First-principles data

crystal & system & functional & remark & conduction band edge difference (GaS minus polar layer) [eV] & conduction band minimum of GaS relative to the vacuum level below the polar layer [eV] \\
\hline
2D heterojunction of monolayer GaS and polar α-In$_2$Se$_3$-structured monolayer Ga$_2$Te$_3$ & 30°-twisted 2×2-on-√3×√3 heterostructure, misfit strain in the polar layer, its octahedral side in contact, its dipole directed away from GaS & optB86b-vdW & not checked against measurements & 1.161 & -3.219 \\